{"formula": "Ga₂Al₂P₃Sb", "sg": "R3m, #160", "xc": "MACE-MPA-0 (machine-learned potential)", "GH [GPa]": 34.81, "VRH Young's modulus [GPa]": 90.29, "elastic constant C11 [GPa]": 123.2, "elastic constant C12 [GPa]": 49.72, "elastic constant C13 [GPa]": 45.08, "elastic constant C33 [GPa]": 141.8}
{"formula": "MgCdZnSe₃", "sg": "R3m, #160", "xc": "PBEsol", "remark": "doubtful", "one-third of the trace of the high-frequency dielectric tensor": 6.505, "isotropically averaged refractive index n(λ → ∞)": 2.551}
{"formula": "GaAl2NP2", "sg": "P3m1", "case": "+1% biaxial strain in the (0001) plane", "xc": "LDA", "remark": "doubtful: the gap is so narrow that the bands may be crossed or inverted", "computed VBM–CBM gap [eV]": 0.11}
{"formula": "WPtS3Te", "sg": "P3m1", "xc": "rVV10", "mean atomic volume [Å³/atom]": 21.3}
{"formula": "SnLa₂TiO₆", "sg": "P2₁/c, #14", "xc": "HSE06", "computed VBM–CBM gap [eV]": 2.00}
{"formula": "Fe₂RuIn₃", "sg": "P4/mmm, #123", "xc": "LDA", "net spin moment [μ_B/atom]": 0.62}
{"formula": "YMoC₂", "sg": "P6₃/mmc, #194", "case": "with the lattice vectors of ScMoC₂", "xc": "LDA", "computed VBM–CBM gap [eV]": 0.00}
{"formula": "MgZnO2", "sg": "P4/nmm", "case": "-1.5% uniaxial strain along [100]", "xc": "HSE06", "computed VBM–CBM gap [eV]": 3.81, "measured": "Mg0.5Zn0.5O (alloy): band gap 4.5 eV (film)"}